crystal, space group, case, functional, remark, result
gaseous BCl2(OSiH3), -, name: dichloro(siloxy)borane, PBE0-D3(BJ)//ωB97X-D3(BJ), not checked against measurements, VIE 11.16 eV; IE_ad 10.41 eV
the reaction MoH2(Cp)* → MoH2* + (Cp)* on Mo(110), -, -, harmonic transition-state theory on RPBE//rev-vdW-DF2, -, "log10 of the rate constant of the forward reaction in s⁻¹ at 200 °C 3.3; log10 of the rate constant of the forward reaction in s⁻¹ at 300 °C 4.9; log10 of the rate constant of the forward reaction in s⁻¹ at 400 °C 6.1; log10 kb (s⁻¹ per site, unit coverages) at 300 °C 9.5"
gaseous Li(OAc), -, -, PBE0-D3(BJ), -, "d(Li-O), centre to ligand 1.838 angstrom; intrinsic atomic orbital charge on the central Li 0.88 e; q(Li) of the central atom from Bader analysis 0.92 e"
amorphous SiO2, -, "reaction Si-O + H2S → Si-SH + H-O of one molecule with one Si-O bond, at one 1.62 Å bond picked as typical, with the attacked Si bonded to 4 O, and the leaving O to 2 Si at an angle of 142° to the bond", r²SCAN+rVV10, this method missed its lab check on reaction energies; a learned potential made the glass, energy of the product minus that of the free molecule plus the empty glass 1.47 eV
"disordered RuO2 layer on Ru(0001), with 3.8 OH per nm² (a model of ruthenium's native oxide)", -, "reaction MoOCl4 → MoOCl3* + Cl*, 1.57 nm² cell, gas at 10 Pa", transition-state theory on r²SCAN+rVV10, "this method missed its lab check on sticking probabilities; a lower path may exist; a structure isn't fully relaxed; includes a rearrangement of the surface; its electronic state is in doubt; one patch of a glass that a learned potential made; the product can fall back, so it assumes a further step that takes 1 s; with estimated vibrations", "base-10 logarithm of the per-site net rate in s⁻¹ at 150 °C, assuming no competing reactions -5.7; base-10 logarithm of the per-site net rate in s⁻¹ at 250 °C, assuming no competing reactions -4.7; base-10 logarithm of the per-site net rate in s⁻¹ at 350 °C, assuming no competing reactions -4.0; base-10 logarithm of the per-site net rate in s⁻¹ at 450 °C, assuming no competing reactions -3.5"
Ti-doped polar orthorhombic HfO2 (Pca2₁) with Ti on 6.25% of cation sites, -, "(111) growth plane, +3% biaxial strain, disorder represented by a single quasi-random Hf30Ti2O64 supercell", r²SCAN+rVV10, -, ECN(Ti) 5.5; average bond length of Ti 1.979 angstrom; ECN(Hf) 6.4; average bond length of Hf 2.130 angstrom; ECN(O) 3.2; average bond length of O 2.120 angstrom
Ir(211): SiH2OC(CH3)(CHC(CH3)(O))* -> SiHOC(CH3)(CHC(CH3)(O))* + H*, -, -, r²SCAN+rVV10//rev-vdW-DF2, not checked against measurements; a pose with a barely broken bond is lower, "surface reaction energy ΔE, each adsorbate in its own cell -1.53 eV"
step TiBr4* + H* → TiBr3* + HBr* on the Al-terminated γ-TiAl(110) surface, -, -, r²SCAN+rVV10//rev-vdW-DF2, this method puts whole depositions too far uphill; the energy of spin polarization is rev-vdW-DF2's; the slab's lower magnetic state isn't used, "surface reaction energy ΔE, each adsorbate in its own cell 2.17 eV"
bare Cu(111), -, "reaction HfCp(NMe2)3 → C11H22HfN3* + H* (by C-H scission; HfCp(NMe2)3 = (cyclopentadienyl)tris(dimethylamido)hafnium) at a full inhibitor layer of methanethiol (bound by MeSH → CH3S* + ½ H2; 6.1 per nm²), 1.48 nm² cell", rev-vdW-DF2//r²SCAN+rVV10, "not checked against measurements; other bonds change too; the inhibitors move aside, over an unknown barrier", "final-state energy with products adsorbed, relative to reactants at infinite separation 0.72 eV"
SiCl3* → SiCl2* + Cl* on Si-terminated TiSi(210) (b < c < a), -, -, RPBE//rev-vdW-DF2, -, transition-state energy relative to the adsorbed reactant 0.12 eV
monoclinic HfO2(001) sandwiched between TiN(111) electrodes, -, mean line of the regular Ti atoms inside the electrode in a stack, PBEsol on r²SCAN geometries, one small model of the interface, spread (standard deviation) of initial-state 2p core-level shifts among titanium atoms 0.05 eV
splitting of a free TeBr3 molecule into neutral TeBr2 and Br fragments, -, -, B2GP-PLYP-D3(BJ)//ωB97X-D3(BJ), not checked against measurements, 0 K bond dissociation energy 1.12 eV
"Si(110), with one H on each top Si atom", -, "etch step (*Si)(*SiH)SiF2 + HF(g) + H2O(g) → (*SiH)SiF3 + *SiH + H2O(g) (HF breaking the Si-Si back bond, with H2O as the proton's relay; once the site has reacted with 1 HF), 1.25 nm² cell", transition-state theory on rev-vdW-DF2//r²SCAN+rVV10, r2SCAN+rVV10 missed its lab check on barriers, base-10 logarithm of the first-order rate constant in s⁻¹ for reaction of the adsorbed reactant at 25 °C -2.7; base-10 logarithm of the first-order rate constant in s⁻¹ for reaction of the adsorbed reactant at 250 °C 2.8; base-10 logarithm of the first-order rate constant in s⁻¹ for reaction of the adsorbed reactant at 600 °C 5.6
wurtzite GaN, P63mc, "B on Ga's site next to a vacancy of Ga, charge -2, spin 1/2, about C1 symmetry, nucleus: N with 1 B at 1.60 Å and 2 Ga at 1.99 to 2.00 Å, with the most spin", DD-PBE0 on HSE06 geometries, -, ¹⁴N Fermi contact hyperfine constant 34.1 MHz; b(¹⁴N) in A∥ = a + 2b 38.8 MHz; CQ(¹⁴N) 3.54 MHz; net spin within the atom's Voronoi cell 0.826 electrons
an isolated pair of neutral Cd and Sn atoms, -, "lowest electronic state found, head-on collision, by centre-of-mass energy", scalar-relativistic PBE0, not checked against measurements, minimum interatomic separation R_min in a collision at 1000 eV 0.720 angstrom; minimum interatomic separation R_min in a collision at 3000 eV 0.521 angstrom
alpha-germanium selenide, -, "Sn substitutional on Ge (Sn_Ge), chemical potentials referenced to the elemental phases", rev-vdW-DF2 with HSE06 band edges, not checked against measurements, energy of defect formation with the Fermi level at the gap centre -0.34 eV; most stable charge state with the Fermi level at midgap 0.00 e
monoclinic HfO2, P21/c, "S on O's site, threefold O site, neutral, S relaxed off the site, averaged over directions", r²SCAN + T-matrix and Boltzmann transport, this method missed its lab check; the host's anharmonic force constants fit less well than usual, "lattice heat conductivity for 1 × 10¹⁷ defects per cubic centimetre at 300 K 13.0 W/mK; kL (300 K, defect conc. 1e18 cm⁻³) 13.0 W/mK; 300 K lattice thermal conductivity at a defect density of 1E19 cm-3 12.8 W/mK; phonon thermal conductivity at 300 K and a defect density of 1 × 10²⁰ cm⁻³ 11.0 W/mK; lattice thermal conductivity at 300 K for a defect concentration of 1 × 10²¹ cm⁻³ 6.40 W/mK"
3C-silicon carbide, -, "B substitutional on Si (B_Si), 3C polytype, charge 0, spin 1/2, about C3v symmetry, nucleus: B with 3 C at 1.65 to 1.66 Å, part of the defect, 2.42 Å from the atom with the most spin", HSE, -, boron-11 quadrupole coupling constant (QCC) 3.84 MHz; quadrupolar asymmetry parameter ηQ 0.00; net spin within the atom's Voronoi cell 0.029 electrons; Np↑ − Np↓ in the atom's PAW sphere 0.004 electrons
glassy InGaZnO4, -, "O atom (bonded to 2 In, 1 Ga and 1 Zn; 3.29 Å from the defect) at an O vacancy (charge 0; the missing O was bonded to 3 In and 1 Ga; nearest metals Ga at 1.4 Å, In at 1.9 Å, In at 2.2 Å, In at 2.6 Å and Ga at 3.4 Å)", LAK on r²SCAN geometries, such values missed their lab check; a learned potential made the glass, nuclear quadrupole coupling constant C_Q of ¹⁷O -1.54 MHz
amorphous In-Ga-Zn oxide (In:Ga:Zn = 3:1:1), -, "O atom (bonded to 2 In and 2 Ga at 1.87 to 2.56 Å), defect-free, quenched sample 2", LAK on r²SCAN geometries, such values missed their lab check; a learned potential made the glass, nuclear quadrupole coupling constant C_Q of ¹⁷O 4.20 MHz
dissociative electron attachment to gas-phase CH2Cl2 yielding H⁻ and CHCl2, -, -, ωB97M-V//ωB97X-D3(BJ), not checked against measurements, reaction threshold energy from thermochemistry at 0 K 3.28 eV
gas-phase reaction ZnMe2 + HF → ZnMeF + CH4, -, -, transition-state theory on ωB97M(2)//PBE0-D3(BJ), not checked against measurements; the barrier from the reactants' complex may be much higher, common logarithm of the pseudo-unimolecular rate constant in s⁻¹ at 200 °C with the co-reactant at 100 Pa -0.8; common logarithm of the pseudo-unimolecular rate constant in s⁻¹ at 300 °C with the co-reactant at 100 Pa 0.0; common logarithm of the pseudo-unimolecular rate constant in s⁻¹ at 400 °C with the co-reactant at 100 Pa 0.6
"Y–Ba pair (neutral atoms, isolated)", -, "lowest-lying state found, measured from the free-atom dissociation limit", scalar-relativistic r²SCAN, not checked against measurements, interaction energy at a separation of 0.8 Å 630.6 eV; interaction energy at a separation of 0.9 Å 407.1 eV; interaction energy at a separation of 1 Å 273.6 eV; interaction energy at a separation of 1.1 Å 187.8 eV; interaction energy at a separation of 1.2 Å 130.3 eV; interaction energy at a separation of 1.3 Å 90.66 eV
rutile SnO2, P42/mnm, "N on O's site, charge -1", r²SCAN, -, shortest N–Sn interatomic distance 2.00 angstrom; radial force constant of the shortest N–Sn pair 14.9 eV/Å²; nitrogen–tin separation for the 2nd to 3rd closest neighbouring tin atoms 2.02 angstrom; k_stretch(N–Sn) for the 2nd–3rd closest Sn atoms to N 14.0 eV/Å²; shortest N–O interatomic distance 2.67 angstrom; radial force constant of the shortest N–O pair 4.7 eV/Å²
the gas-phase reaction HfF → Hf + F, -, -, a collision-limit estimate on PBE0-D3(BJ), not checked against measurements; spin-orbit coupling is treated only roughly, "log10(k∞,max/s⁻¹) at 200 °C -55.0; log10(k∞,max/s⁻¹) at 300 °C -42.7; log10(k∞,max/s⁻¹) at 400 °C -34.1"
gas-phase dissociative electron attachment e⁻ + MoO(acac) → MoO⁻ + acac, -, acac: acetylacetonato, B2GP-PLYP-D3(BJ)//ωB97X-D3(BJ), not checked against measurements; a ground state's spin is unsure, reaction threshold energy from thermochemistry at 0 K 4.29 eV
N_O with added F near the a-Al2O3/a-InGaZnO4 interface, -, "6.5 Å deep in a-InGaZnO4, measured from interface 1", r²SCAN, one site in one model; includes a wider rearrangement of the stack; an unsure charge correction; its depth differs with its charge; not checked against measurements, "passivation reaction energy referenced to F2 molecules, with the Fermi level at mid-gap of amorphous InGaZnO4 (negative = exothermic) -3.27 eV; passivation energy relative to HF less 1/2 H2, EF at midgap of amorphous InGaZnO4 (negative if exothermic) -0.45 eV"
added Pd atom in a-Ta4N5, -, "atom relaxed after insertion at the largest voids, unweighted mean over sites", r²SCAN, not checked against measurements; a learned potential made the glass; the glass settled further at some sites, formation energy with μ_Pd = E(bulk Pd) 0.55 eV
zinc-blende boron phosphide, -, "F substitutional on P (F_P), charge state +1, 1 unpaired electron, off-center F, free-carrier scattering neglected", HSE06 (partly with r²SCAN force constants) + T-matrix and Boltzmann transport, "the same calculation in r2SCAN missed its lab check on dopants that give free carriers; leaves out scattering by the defect's spin or reorientation; from a small supercell, whose images affect the defect strongly", critical defect concentration for a 10% drop in κL at 300 K 1.2e+18 cm^-3; critical defect concentration for a 50% drop in κL at 300 K 2.1e+19 cm^-3
gas-phase reaction Al(CH3)ClF → Al(CH3)Cl + F, -, -, a collision-limit estimate on ωB97M-V//PBE0-D3(BJ) with Lindemann falloff, not checked against measurements, "log10(k_max / s⁻¹) at 300 °C in 100 Pa N2, with k_max an upper bound on the rate constant -43.1"
"tetragonal (P42/nmc) phase of HfO2 doped with Gd on 6.25% of cation sites, with 1.56% of the O sites vacant for charge compensation", -, "εxx = εyy = +3% referred to the polar phase's (111) plane, this phase's own lowest-energy orientation, one SQS realization, Hf30Gd2O63", r²SCAN+rVV10, "the tetragonal cell is distorted, and is tetragonal only on average", mean Bader charge on Gd atoms 2.22 e; mean Bader charge on Hf atoms 2.73 e; mean Bader charge on O atoms -1.37 e
amorphous In-Ga-Zn-O (In:Ga:Zn = 3:1:2), -, "In atom (bonded to 6 O; to 7 O without the defect; 2.47 Å from the defect) at an O vacancy holding one H (charge +1; as H on metal; the missing O was bonded to 2 In, 1 Ga and 1 Zn; nearest metals Zn at 2.0 Å, In at 2.1 Å, Ga at 2.3 Å, In at 2.5 Å and Zn at 3.2 Å)", r²SCAN, "such values missed their lab check, which had only other elements; a learned potential made the glass", ¹¹⁵In quadrupolar coupling constant C_Q 236 MHz; ηQ 0.19